Simulation summary

[r2SCAN with HSE06 band edges] beta-Si3N4, hydrogen-on-nitrogen substitution (HN), Wyckoff position 2c at (1/3, 2/3, 0.25), chemical potential limit giving the lowest defect formation energy: formation energy with Fermi level at valence band top (charge +2) = -0.24 eV, formation energy with Fermi level at valence band top (charge +1) = 2.00 eV, formation energy with Fermi level at valence band top (charge 0) = 3.95 eV, formation energy with Fermi level at valence band top (charge -1) = 8.56 eV, formation energy with Fermi level at valence band top (charge -2) = 12.85 eV, formation energy with Fermi level at valence band top (charge -3) = 18.66 eV
[r2SCAN with HSE06 band edges] stannite ZnCu2GeS4 (space group I-42m), zinc vacancy (VZn), at the chemical potential limit most favorable to the defect (remark: further charges may be stable): formation energy with Fermi level at valence band top (charge -1) = 2.19 eV, formation energy with Fermi level at valence band top (charge -2) = 2.46 eV
[r2SCAN with HSE06 band edges] Cu2ScGaO4 (space group P-3m1), Ga vacancy, in the growth that favours it most: formation energy with Fermi level at valence band top (charge -3) = 6.58 eV
[r2SCAN with HSE06 band edges] CdSiAsP (space group I2_12_12_1), aluminum-on-silicon substitution (AlSi), at the chemical potential limit most favorable to the defect: formation energy with Fermi level at valence band top (charge +1) = 1.37 eV, formation energy with Fermi level at valence band top (charge 0) = 1.07 eV, formation energy with Fermi level at valence band top (charge -1) = 1.10 eV
[r2SCAN with HSE06 band edges] delafossite GaAgO2 (space group R-3m), oxygen vacancy (VO), in equilibrium with the host's decomposition products (remark: further charges may be stable): formation energy with Fermi level at valence band top (charge +2) = 0.93 eV, formation energy with Fermi level at valence band top (charge +1) = 1.83 eV, formation energy with Fermi level at valence band top (charge 0) = 3.13 eV
[r2SCAN+rVV10 with HSE06 band edges] ZnCdSe2 (space group P-4m2), aluminum-on-zinc substitution (AlZn), at the chemical potential limit most favorable to the defect: formation energy with Fermi level at valence band top (charge +1) = -1.35 eV, formation energy with Fermi level at valence band top (charge 0) = 0.47 eV
[r2SCAN+rVV10 with HSE06 band edges] Li2In2SiSe6 (space group No. 9), samarium substituting for indium, 4a site (0.34, 0.07, 0.01), most favorable growth conditions for the defect: formation energy with Fermi level at valence band top (charge +1) = 0.41 eV, formation energy with Fermi level at valence band top (charge 0) = 0.66 eV
[r2SCAN+rVV10 with HSE06 band edges] Mg2BrCl3 (space group R-3m), magnesium vacancy (VMg), at (0, 0, 0) on Wyckoff site 3a, growth optimized to form this defect: formation energy with Fermi level at valence band top (charge +2) = 5.13 eV, formation energy with Fermi level at valence band top (charge +1) = 4.78 eV, formation energy with Fermi level at valence band top (charge -1) = 5.74 eV, formation energy with Fermi level at valence band top (charge -2) = 8.30 eV
[r2SCAN+rVV10 with HSE06 band edges] GaAl4Sb5 (space group Imm2), Sb vacancy, site 2b at 0 0.5 0.75, in the growth that favours it most (remark: further charges may be stable): formation energy with Fermi level at valence band top (charge +3) = 2.85 eV, formation energy with Fermi level at valence band top (charge +2) = 2.96 eV, formation energy with Fermi level at valence band top (charge +1) = 2.41 eV, formation energy with Fermi level at valence band top (charge 0) = 3.04 eV, formation energy with Fermi level at valence band top (charge -1) = 3.62 eV, formation energy with Fermi level at valence band top (charge -2) = 4.79 eV
[r2SCAN+rVV10 with HSE06 band edges] orthorhombic SiP, selenium-on-phosphorus substitution (SeP), at (0, 0.0, 0.64) on Wyckoff site 4a, growth optimized to form this defect (remark: further charges may be stable): formation energy with Fermi level at valence band top (charge +1) = -0.15 eV, formation energy with Fermi level at valence band top (charge 0) = 1.53 eV, formation energy with Fermi level at valence band top (charge -1) = 3.03 eV
[r2SCAN+rVV10 with HSE06 band edges] CuYTe2 (space group P3m1), iodine-on-tellurium substitution (ITe), 1b site at fractional coordinates 1/3, 2/3, 0.75, optimal growth conditions for forming this defect: formation energy with Fermi level at valence band top (charge +1) = 0.46 eV, formation energy with Fermi level at valence band top (charge 0) = 1.56 eV
[r2SCAN with HSE06 band edges] Mg2AsN3 (space group Cmc21), Mg on As's site, in equilibrium with the phases into which the crystal would decompose: formation energy with Fermi level at valence band top (charge -2) = 7.97 eV, formation energy with Fermi level at valence band top (charge -3) = 11.03 eV